{"formula": "Ag2Bi2SeSF4", "sg": "Amm2", "xc": "WC", "remark": "doubtful: it includes the strain energy of another functional's geometry", "ΔE_mix vs. Cmcm AgBiSF2 and Cmcm AgBiSeF2 [meV per atom]": 0.821}